Calculations on Ni4Co2FeMn (Pmm2, No. 25) (+2% uniaxial strain along [100]) with r2SCAN yield a net magnetic moment μ of 1.62 μ_B/atom. Calculations on VTiO4 (I-4m2, No. 119) (+2% biaxial strain in the (110) plane) with PBEsol+U yield a net magnetic moment μ of 0.17 μ_B/atom.